ωB97M-V//ωB97X-D3(BJ) gives the gas-phase dissociation Zn(OiPr)2 → Zn(OiPr) + OiPr (remark: not checked against measurements) a bond strength (BDE, 0 K) of 3.65 eV.

r2SCAN-D4//ωB97X-D3(BJ) predicts that the gas-phase bond fission of GaHF2 yielding GaHF + F (remark: not checked against measurements) has a bond strength (BDE, 0 K) of 5.37 eV.

r2SCAN-D4//ωB97X-D3(BJ) predicts that the gas-phase dissociation HfH(NMe2)3 → Hf(NMe2)3 + H (remark: not checked against measurements) has a bond strength (BDE, 0 K) of 3.44 eV.

CCSD(T)//ωB97X-D3(BJ) predicts that Nb(SH)3(g) dissociating to Nb(SH)2(g) and SH(g) (remark: not checked against measurements; the neutral has a lower form) has a bond strength (BDE, 0 K) of 3.54 eV.

PBE0-D3(BJ)//ωB97X-D3(BJ) predicts that the gas-phase bond fission of CF3OCHF2 yielding CF3OCHF + F (parent molecule: difluoromethyl trifluoromethyl ether) (remark: not checked against measurements) has a bond strength (BDE, 0 K) of 5.13 eV.

r2SCAN-D4//ωB97X-D3(BJ) predicts that the gas-phase dissociation TiCl3(SMe) → TiCl2(SMe) + Cl (remark: not checked against measurements) has a bond strength (BDE, 0 K) of 4.32 eV.

PBE0-D3(BJ)//ωB97X-D3(BJ) gives the gas-phase dissociation ZnMe(dmp) → ZnMe + dmp (dmp: 3-dimethylaminopropyl) (remark: not checked against measurements) a bond strength (BDE, 0 K) of 3.18 eV.

ωB97M-V//ωB97X-D3(BJ) predicts that the gas-phase dissociation ReO2F2 → ReOF2 + O (remark: not checked against measurements) has a bond strength (BDE, 0 K) of 5.45 eV.